First-principles data

According to r²SCAN, Y₂Ru (I4/mcm) has a net magnetic moment of 0.00 μB/atom.